{"compound": "Ca3Ag4Si4", "space_group": "No. 71", "method": "DFT-r2SCAN", "resistivity × MFP, worst axis [×10⁻¹⁶ Ω m²]": 18.6}
{"compound": "Ca3PtIn3Sn2", "space_group": "No. 189", "method": "DFT-r2SCAN", "resistivity × MFP, worst axis [×10⁻¹⁶ Ω m²]": 32.4}
{"compound": "Zr5S8", "space_group": "R-3m", "method": "DFT-r2SCAN", "resistivity × MFP, worst axis [×10⁻¹⁶ Ω m²]": 25.4}
{"compound": "CrNiP", "space_group": "No. 62", "method": "DFT-r2SCAN", "resistivity × MFP, worst axis [×10⁻¹⁶ Ω m²]": 61.6, "transport spin polarization [%]": 72}
{"compound": "Ta2NbSe4", "space_group": "No. 12", "method": "DFT-r2SCAN", "resistivity × MFP, worst axis [×10⁻¹⁶ Ω m²]": 78.6}
{"compound": "MgZr3Rh4", "space_group": "R-3m", "method": "DFT-r2SCAN", "resistivity × MFP, worst axis [×10⁻¹⁶ Ω m²]": 11.3}
{"compound": "Eu2AgGa7", "space_group": "No. 115", "method": "DFT-r2SCAN", "resistivity × MFP, worst axis [×10⁻¹⁶ Ω m²]": 38.8}
{"compound": "Mg2Pt5GaB2", "space_group": "P4/mbm", "method": "DFT-r2SCAN", "resistivity × MFP, worst axis [×10⁻¹⁶ Ω m²]": 24.7}